Simulation summary

ZrRuRhGa [F$\bar{4}$3m] by r²SCAN => a-axis lattice constant 6.265 angstrom
Au$_3$Cu$_7$ [P$\bar{1}$] by r²SCAN => a-axis lattice constant 3.762 angstrom, lattice parameter b 5.334 angstrom, c-axis lattice parameter 7.069 angstrom
MgZr3N [Cmcm] by r²SCAN => a-axis lattice constant 3.320 angstrom, lattice parameter b 12.19 angstrom, c-axis lattice parameter 9.239 angstrom
TaW$_2$SnS$_8$ [P3m1] by r²SCAN+rVV10 => a-axis lattice constant 3.307 angstrom, c-axis lattice parameter 24.69 angstrom
orthorhombic-II hafnium dioxide, Lu$_\text{Hf}$ defect, 1 out of 8 by r²SCAN => a-axis lattice constant 5.581 angstrom, lattice parameter b 3.328 angstrom, c-axis lattice parameter 6.499 angstrom, average distance from the dopant site to its 9 nearest neighbors 2.342 angstrom, relative change in mean atomic volume 1.567 %
BeHgGeSe4 [I-4], Si substituting for Ge, 1 in 5 by r²SCAN => a-axis lattice constant 5.709 angstrom, c-axis lattice parameter 10.37 angstrom, average distance from the dopant site to its 4 nearest neighbors 2.293 angstrom, relative change in mean atomic volume -0.576 %
Y$_5$Ag [P4/mmm], Zr$_\text{Y}$ defect (site 1 of 3), 1 out of 20 by r²SCAN => a-axis lattice constant 3.565 angstrom, c-axis lattice parameter 14.05 angstrom, average distance from the dopant site to its 12 nearest neighbors 3.504 angstrom, relative change in mean atomic volume -1.771 %
InSeS [P2$_1$/c], Hg$_\text{In}$ defect, 1 out of 8 by r²SCAN => a-axis lattice constant 5.457 angstrom, lattice parameter b 8.591 angstrom, c-axis lattice parameter 6.745 angstrom, average distance from the dopant site to its 5 nearest neighbors 2.697 angstrom, relative change in mean atomic volume -0.815 %
Sr2FeMoO6 [I4/m], V substituting for Mo, 1 in 4 by r²SCAN => a-axis lattice constant 5.535 angstrom, c-axis lattice parameter 7.896 angstrom, average distance from the dopant site to its 6 nearest neighbors 1.913 angstrom, relative change in mean atomic volume -1.264 %
Sr2RuAgO6 [R3], Eu substituting for Sr (6-fold site), 1 in 8 by PBEsol => a-axis lattice constant 5.794 angstrom, c-axis lattice parameter 13.51 angstrom, average distance from the dopant site to its 6 nearest neighbors 2.363 angstrom, relative change in mean atomic volume -0.062 %
Ga$_3$Al$_3$Sb$_2$PAs$_3$ [Cm] by HSE06 => a-axis lattice constant 7.091 angstrom, lattice parameter b 12.29 angstrom, c-axis lattice parameter 7.093 angstrom, ρ$_{calc}$ 4.495 g/cm^3, ⟨d$_{NN}$⟩ 2.455 angstrom, conventional unit-cell parameter β 109.4 °
Ga$_5$InSb$_4$As$_2$ [P1] by r²SCAN => a-axis lattice constant 4.279 angstrom, lattice parameter b 8.561 angstrom, c-axis lattice parameter 9.558 angstrom, ρ$_{calc}$ 5.499 g/cm^3, ⟨d$_{NN}$⟩ 2.561 angstrom, average distance between In and its 4 nearest neighbours 2.738 angstrom